Crystal  Case  Functional  Remark  Result
hydroxylated monoclinic HfO2(-111), with 2.3 terminal OH and 2.3 bridging OH per nm²  band of the torsion of OH bonded to Hf (mixed with the Hf-O stretch of OH bonded to Hf; one mode per cell) at the reacting site before the step O-H* + GaEt3 → O-GaEt2* + C2H6, 1.3 nm² cell  r2SCAN+rVV10  such values missed their lab check in r2SCAN+rVV10  harmonic wavenumber 533 cm-1
Ge(100)-2×1 saturated with one SH and one H per dimer (SH groups aligned on one side of the row)  band of the symmetric N-C stretch of CH3 bonded to N (3 modes per cell) at the reacting site after the step S-H* + Hf(NMe2)4 → S-Hf(NMe2)3* + HNMe2, in-plane cell area of 1.3 nm²  PBEsol  the product may have lower forms  harmonic wavenumber (intensity-weighted mean) 956 cm-1
bare GaN(10-10) surface  band of the Mo-O stretch of O bonded to Ga and Mo (one mode per cell) at the reacting site after the step MoO2Cl2 → MoO2Cl* + Cl*, in-plane cell area of 1.0 nm²  r2SCAN+rVV10  the product may have lower forms  harmonic wavenumber 805 cm-1
Si(110) covered with hydrogen except at the reacting site  band of the wag of SiH2 bonded to C and Ge (mixed with the rock of CH3 bonded to Si; Si-C stretch of CH3 bonded to Si; one mode per cell) at the reacting site after the step SiH3CH3(g) → SiH2CH3* + H* (at two bonded surface atoms (bare Ge and bare Ge)), in-plane cell area of 1.3 nm²  PBEsol  the product may have lower forms  harmonic wavenumber 639 cm-1
bare Ru(0001)  band of the O-C stretch of CH3 bonded to O (one mode per cell) at the reacting site before the step OMe* + H* → MeOH (earlier: MeOH dissociates at a bond to H), 1.0 nm² cell  rev-vdW-DF2  such values missed their lab check in r2SCAN+rVV10  harmonic wavenumber 975 cm-1
bare aluminum (111) substrate  band of the skeletal bend at C bonded to Mo and O (mixed with the skeletal bend at Mo bonded to three Al and five C; the 2nd highest in wavenumber of 4 such; 4 modes per cell) at the reacting site after the step Mo(CO)6 → Mo(CO)5* + CO*, in-plane cell area of 1.1 nm²  r2SCAN+rVV10  such values missed their lab check in r2SCAN+rVV10; the product may have lower forms  harmonic wavenumber (intensity-weighted mean) 492 cm-1
amorphous InGaZnO4 with 6.9 OH per nm²  band of the bend of OH bonded to two Zn (one mode per cell) at the reacting site before the step O-H* + TiCl4 → O-TiCl3* + HCl, 1.2 nm² cell  PBEsol  such values missed their lab check in r2SCAN+rVV10; one small patch, and a learned potential made the glass  harmonic wavenumber 767 cm-1
amorphous SiO<sub>2</sub> surface model (OH coverage = 4.1 nm⁻²)  band of the twist of CH2 bonded to two C (mixed with the twist of CH2 bonded to C and N; the higher in wavenumber of 2 such; one mode per cell) at the reacting site after the step O-H* + SiMe3(NC4H8) → O-SiMe2(NC4H8)* + CH4, in-plane cell area of 1.5 nm²  r2SCAN+rVV10  such values missed their lab check in r2SCAN+rVV10; one small patch, and a learned potential made the glass; the product may have lower forms  harmonic wavenumber 1197 cm-1
aluminium nitride (AlN)  boron-for-aluminum substitution adjacent to a beryllium-for-aluminum substitution, charge 0, C1 symmetry, local vibrational mode: the only one, in a phonon gap  r2SCAN  its lab check passed, but had no case like this  harmonic wavenumber 593 cm-1; harmonic wavenumber (¹⁰B in place of ¹¹B at the defect's B) 598 cm-1
clean Si<sub>0.75</sub>Ge<sub>0.25</sub>(001)(2×1)  band of the bend of SiH bonded to three Si (2 modes per cell) at the reacting site after the step AsH3(g) → AsH2* + H* (at the two atoms of one dimer (bare Si and bare Si)), in-plane cell area of 2.4 nm²  PBEsol  the product may have lower forms  harmonic wavenumber (intensity-weighted mean) 589 cm-1
monoclinic zirconium(IV) oxide  aluminum-for-zirconium substitution adjacent to a silicon-for-zirconium substitution, charge -1, C1 symmetry, local vibrational mode: the 2nd highest of 3  RPBE at r2SCAN's lattice  its lab check passed, but had no case like this  harmonic wavenumber (72-site cell, one k-point) 853 cm-1
Si<sub>0.5</sub>Ge<sub>0.5</sub>(100)-(2×1):H (one H bonded to each dimer atom)  band of the Hf-Si stretch of Si bonded to three Ge and Hf (mixed with the motion of the slab's own bonds; one mode per cell) at the reacting site after the step Si-H* + HfCl4 → Si-HfCl3* + HCl, in-plane cell area of 1.2 nm²  PBEsol  one random arrangement of the alloy; the product may have lower forms; less sure, as it couples to atoms that were held  harmonic wavenumber 378 cm-1
surface-hydroxylated α-Al<sub>2</sub>O<sub>3</sub>(0001) with bridge-bonded OH at an areal density of 15.3 nm⁻²  band of the C-H stretch of CH bonded to two C and Ru (5 modes per cell) at the reacting site after the step O-H* + RuCp2 → O-Ru(C5H5)* + CpH, in-plane cell area of 1.4 nm²  PBEsol  such values missed their lab check in r2SCAN+rVV10; the product may have lower forms  harmonic wavenumber (intensity-weighted mean) 3118 cm-1
4H-carborundum  boron-for-silicon substitution adjacent to a scandium-for-silicon substitution, 4H polytype, charge -1, Cs symmetry, local vibrational mode: the highest of 4, in a phonon gap  RPBE at r2SCAN's lattice  its lab check passed, but had no case like this  harmonic wavenumber 720 cm-1
α-beryllium monoxide  beryllium-site vacancy adjacent to an interstitial hydrogen atom, charge -1, Cs symmetry, local vibrational mode: the 3rd highest of 3, a bend or wag of H across its bond to O  HSE06 at r2SCAN's lattice  its lab check passed, but had no case like this; may lie within the host's longitudinal optical band  harmonic wavenumber 1115 cm-1
Ir(111) with a (2×2) O adlayer at quarter-monolayer coverage in fcc hollows  band of the bend of CH bonded to two C and Ru (mixed with the twist of CH2 bonded to two C; C-C stretch of CH bonded to two C and Ru; the 3rd highest in wavenumber of 6 such; 5 modes per cell) at the reacting site after the step Ru(EtCp)2 → C14H17Ru* + H* (Ru(EtCp)2 dissociates at a C-H bond of an ethyl's CH3), in-plane cell area of 1.0 nm²  PBEsol  such values missed their lab check in r2SCAN+rVV10; the product may have lower forms  harmonic wavenumber (intensity-weighted mean) 1201 cm-1